Simulation summary

With ωB97M-V//ωB97X-D3(BJ), we obtain for gaseous SiHEt3 (name: triethylsilane) (remark: not checked against measurements) a vertical ionization potential of 9.89 eV and an IE_ad of 8.91 eV.

With ωB97M-V//ωB97X-D3(BJ), we obtain for gaseous AlCl2(NHMe) (name: dichloro(methylamido)aluminium) a vertical ionization potential of 9.52 eV.

With PBE0-D3(BJ)//ωB97X-D3(BJ), we obtain for gaseous SnCl(NMe2) (name: chloro(dimethylamido)tin) (remark: not checked against measurements) a vertical ionization potential of 8.32 eV, a vertical first electron affinity of 0.56 eV, an adiabatic electron affinity (AEA) of 0.87 eV and a vertical detachment energy (VDE) of the anion of 1.49 eV.

With ωB97M-V//ωB97X-D3(BJ), we obtain for gaseous Te(SiH3)2 (name: bis(silyl)tellurium) (remark: not checked against measurements) a vertical ionization potential of 8.48 eV, an IE_ad of 8.18 eV, an adiabatic electron affinity (AEA) of 0.25 eV and a vertical detachment energy (VDE) of the anion of 1.76 eV.

With B2GP-PLYP-D3(BJ)//ωB97X-D3(BJ), we obtain for gaseous Pt(CO)2(PH3) (name: dicarbonyl(phosphine)platinum) (remark: not checked against measurements) a vertical ionization potential of 8.57 eV, an IE_ad of 7.80 eV, a vertical first electron affinity of 0.54 eV, an adiabatic electron affinity (AEA) of 0.76 eV and a vertical detachment energy (VDE) of the anion of 0.84 eV.

With r²SCAN-D4//ωB97X-D3(BJ), we obtain for gaseous Fe(CO)3(N2) (name: tricarbonyl(dinitrogen)iron) (remark: not checked against measurements) a vertical ionization potential of 8.32 eV, a vertical first electron affinity of 1.62 eV, an adiabatic electron affinity (AEA) of 2.30 eV and a vertical detachment energy (VDE) of the anion of 2.54 eV.

Calculations on gaseous SnMe2(NH2) (name: amidodimethyltin) with B2GP-PLYP-D3(BJ)//ωB97X-D3(BJ) (remark: not checked against measurements) yield a vertical ionization potential of 7.00 eV, an IE_ad of 6.16 eV, a vertical first electron affinity of 0.96 eV, an adiabatic electron affinity (AEA) of 1.63 eV and a vertical detachment energy (VDE) of the anion of 2.20 eV.

With CCSD(T)//ωB97X-D3(BJ), we obtain for gaseous Ga(NH2)3 (name: triamidogallium) a vertical ionization potential of 9.30 eV.

Calculations on gaseous GeCl4(NMe3) (name: tetrachloro(trimethylamine)germanium) with PBE0-D3(BJ)//ωB97X-D3(BJ) (remark: not checked against measurements) yield a vertical ionization potential of 10.00 eV, a first adiabatic ionization energy (cation fragmented but still loosely held together) of 7.48 eV, a vertical first electron affinity of 0.82 eV, an adiabatic electron affinity EA_ad (anion fragments into a weakly bound complex) of 2.05 eV and a negative-ion vertical detachment energy (ion made up of loosely held fragments) of 3.16 eV.

With PBE0-D3(BJ)//ωB97X-D3(BJ), we obtain for gaseous TaClBr4 (name: tetrabromochlorotantalum) (remark: not checked against measurements) a vertical ionization potential of 9.91 eV, an adiabatic ionization energy (rearranged cation) of 9.21 eV, a vertical first electron affinity of 2.43 eV, an adiabatic electron affinity (AEA) of 2.69 eV and a vertical detachment energy (VDE) of the anion of 2.87 eV.

Calculations on gaseous AlH2(NMe2) (name: (dimethylamido)dihydridoaluminium) with r²SCAN-D4//ωB97X-D3(BJ) (remark: this method's mean absolute error is over its lab check's limit) yield a vertical ionization potential of 8.36 eV.

With ωB97M-V//ωB97X-D3(BJ), we obtain for gaseous SiCl(NH2) (name: amidochlorosilicon) (remark: not checked against measurements) a vertical ionization potential of 9.53 eV, an IE_ad of 9.01 eV, an adiabatic electron affinity (AEA) of 0.07 eV and a vertical detachment energy (VDE) of the anion of 0.96 eV.

With ωB97M-V//ωB97X-D3(BJ), we obtain for gaseous Ga(allyl) (name: (allyl)gallium) (remark: not checked against measurements) a vertical ionization potential of 7.88 eV and an IE_ad of 7.25 eV.

With B2GP-PLYP-D3(BJ)//ωB97X-D3(BJ), we obtain for gaseous AuMe(PMe3) (name: methyl(trimethylphosphine)gold) (remark: not checked against measurements) a vertical ionization potential of 8.21 eV and an IE_ad of 7.73 eV.

With B2GP-PLYP-D3(BJ)//ωB97X-D3(BJ), we obtain for gaseous In(C5Me5) (name: (pentamethylcyclopentadienyl)indium) (remark: not checked against measurements) a vertical ionization potential of 7.40 eV and an IE_ad of 6.87 eV.

Calculations on gaseous Sn(NMe2)2 (name: bis(dimethylamido)tin) with ωB97M-V//ωB97X-D3(BJ) (remark: not checked against measurements) yield a vertical ionization potential of 7.54 eV, an IE_ad of 7.11 eV, a vertical first electron affinity of 0.09 eV, an adiabatic electron affinity (AEA) of 0.46 eV and a vertical detachment energy (VDE) of the anion of 0.75 eV.